r2SCAN meta-GGA run on BAlNAs (R3m) finished: formation energy per atom = -0.22 eV/atom
DFT (PBEsol) run on RbLaIn2I6 (R3) finished: lowest optical phonon frequency at Γ (imaginary shown as negative) = 22.13 cm⁻¹, average electronic part of the relative permittivity = 4.652, direction-averaged n(0) = 2.157
MACE-MPA-0 (machine-learned potential) run on CaRu2S4O2 (C2) (remark: without LO-TO splitting) finished: highest optical phonon frequency at Γ = 469 cm⁻¹
r2SCAN meta-GGA run on Ga2MoWO8F2 (P-4m2), -0.8% [100] uniaxial strain finished: mean atomic volume = 13.0 Å^3/atom
r2SCAN meta-GGA run on ordered Mg0.5Zn0.5S (P-4m2), -1% biaxial strain parallel to (001) finished: mean atomic volume = 20.9 Å^3/atom
PET-MAD-S 1.6 (machine-learned potential) run on Ag2CaSnCl6 (R3) finished: formation energy per atom = -1.40 eV/atom
r2SCAN meta-GGA run on chalcopyrite AgGaTe2, biaxially strained by +3% in the (110) plane, cell otherwise fixed finished: lowest optical phonon frequency at Γ (imaginary shown as negative) = 33.41 cm⁻¹
r2SCAN+rVV10 run on LaRh2PtB (P4/mmm) finished: calculated band gap = 0.00 eV
r2SCAN meta-GGA run on AgSbSn2 (P4/mmm) finished: near-Fermi-level density of states (DOS, window half-width ≈ 0.2 eV) = 0.527 states/eV per atom, mean carrier speed at the Fermi energy = 9.328 10⁵ m/s
HSE06 hybrid DFT run on cubic Laves phase TiCr2, -1.5% biaxial strain parallel to (001) finished: calculated band gap = 0.00 eV
DFT (PBEsol) run on ordered Mg0.25Hg0.75O (I4/mmm) finished: mean atomic volume = 13.4 Å^3/atom
GFN1-xTB (tight binding) run on CdGa2O4 (P-42m), +2.4% biaxial strain parallel to (001) finished: strain energy E_s = 5.034 meV atom⁻¹, average in-plane stress (σ_xx + σ_yy)/2 (tensile > 0) = 2.232 GPa
DFT (PBEsol) run on LiAgO (Cmmm) finished: formation energy per atom = -0.93 eV/atom
HSE06 hybrid DFT run on Zr2NiAg (Fm-3m) finished: near-Fermi-level density of states (DOS, window half-width ≈ 0.2 eV) = 1.064 states/eV per atom, mean carrier speed at the Fermi energy = 3.674 10⁵ m/s
optB88-vdW run on Zr2CoNi (P2_1/m) (remark: doubtful: it includes the strain energy of another functional's geometry) finished: formation energy per atom = -0.47 eV/atom
HSE06 hybrid DFT run on Hf2AlC MAX phase (P63/mmc), on the lattice of Hf2GaC finished: near-Fermi-level density of states (DOS, window half-width ≈ 0.2 eV) = 0.230 states/eV per atom